Computed values

* Mn₂Ru₃Pt₂Ni₃ in P4/mmm: GGA-PBEsol (remark: doubtful: a reported test of magnetic order or of stability may not show what is said of it) magnetic moment 0.60 μB/atom
* Co₂NiCu in P2₁/m, [100] axis strained uniaxially by +3%: r²SCAN magnetic moment 1.10 μB/atom
* Gd2AgPtAl8Ge4 in C2/m: HSEsol magnetic moment 0.89 μB/atom
* AuCuFe₂O₄ in P6̄m2, under biaxial strain of -1.2% in the (0001) plane: SCAN+rVV10 magnetic moment 1.22 μB/atom
* C₈H₂₀AsLiO₄ in C2/c: PBEsol+D3(BJ) magnetic moment 0.06 μB/atom
* Rb2NaFeBr6 in Immm, spins up-up-down: optPBE-vdW magnetic moment 0.17 μB/atom
* RuPt₆Ni in P4/mmm, constrained to the RuIr₆Ni lattice: AM05 (remark: doubtful) magnetic moment 0.07 μB/atom
* Fe₅Co₃PtNi in P4mm: GGA-PBEsol (remark: doubtful) magnetic moment 1.95 μB/atom
* Cd₃Dy in Fm3̄m: BLYP+U+SOC (remark: not the ground state) magnetic moment 1.25 μB/atom
* AgTlMnTe2 in F222, at 1 GPa: HSE magnetic moment 0.00 μB/atom
* Co₄CuIn in F4̄3m: MS-PBEl magnetic moment 1.10 μB/atom
* IrPtCo₆Si₄ in Pm: mBEEF magnetic moment 0.34 μB/atom